Compound & Space group & System & Method & Formation energy per atom [eV atom⁻¹] & measured \\
\hline
sillenite-type Bi₁₂TiO₂₀ & - & - & r²SCAN & -1.49 & - \\
YBiTe₃ & R3m, No. 160 & - & r2SCAN+D4 & -0.95 & - \\
Al31RuO48 & R3 & - & r²SCAN & -3.22 & - \\
Zr5Sb3Se & P63/mcm & - & r²SCAN & -0.96 & - \\
Sr₃Sb₂O₈ & R-3m, No. 166 & - & r²SCAN & -2.31 & - \\
Bi₁₅SbO₂₄ & P1, No. 1 & - & r2SCANh & -1.25 & - \\
AuAl16Ti7O40 & Fmm2 & - & r²SCAN & -3.11 & - \\
La₂Au₁₂Ga₇ & P-6, No. 174 & - & r²SCAN & -0.43 & - \\
Hf₅Se & P-1, No. 2 & no spin & r²SCAN & -0.21 & - \\
Mg₂Pt₃B & P4₃32, No. 212 & no spin & r²SCAN & -0.66 & - \\
Nd5AgTe4 & I4/m & - & r²SCAN & -1.40 & - \\
Ti₂TaC₃ & Pnma, No. 62 & - & r²SCAN & -0.95 & - \\
Ni₅ZnGa₂ & Cmmm, No. 65 & - & r²SCAN & -0.32 & - \\
copper magnesium tin selenide (Cu₂MgSnSe₄) & I-42m, No. 121 & - & r²SCAN & -0.62 & - \\
Zr35Ti36RhAl36 & R-3m & - & r²SCAN & -0.36 & - \\
W₅Re & Cmmm, No. 65 & - & r²SCAN & 0.02 & - \\
Sr₂CuAl₇ & P-4m2, No. 115 & - & r2SCAN+rVV10 & -0.25 & - \\
monoclinic zirconia & - & - & r2SCAN+U & -3.84 & formation enthalpy = -3.8 eV/atom (monoclinic, 298 K) \\
Pt₉Ag₁₇Ge & R3m, No. 160 & - & r²SCAN & -0.06 & - \\
AgMg₂GaTe₄ & I-42m, No. 121 & - & r²SCAN & -0.69 & - \\
Zr15TaO32 & P1 & - & PBE0 & -3.55 & - \\
double perovskite La₂MgIrO₆ & - & - & r²SCAN & -2.77 & - \\
ScCd₂ & Cmcm, No. 63 & - & r²SCAN & -0.14 & - \\
CeMg₂Rh₃ & P-3m1, No. 164 & - & r²SCAN & -0.66 & - \\